Crystal & Space group & Functional & Photon energy at which the absorption coefficient reaches 10 μm⁻¹ [eV] & Spectral reflectance at 589 nm [%] & Real part of the complex refractive index at 589 nm & k (589 nm) & Real part of the complex refractive index at 193 nm & k (193 nm) \\
\hline
SbInO$_{3}$ & Pnma, No. 62 & DFT (r2SCAN) & 2.984 & 18.42 & 2.504 & 0.000 & 2.366 & 1.313 \\